{"formula": "α-quartz silicon dioxide", "sg": "P3₂21, trigonal", "case": "Hf_Si–Va_O complex, total magnetic moment 0 μB for q = +2 and 1 μB for q = +1, metastable configuration at q = +1", "xc": "r2SCAN meta-GGA", "remark": "it has rearranged away from the named sites; one charge is never the lowest (negative U); an unsure charge correction; one vibration describes it poorly; from an extrapolated curve; such values missed their lab check", "Huang Rhys factor (charge +1, from the geometry of charge +2)": 98}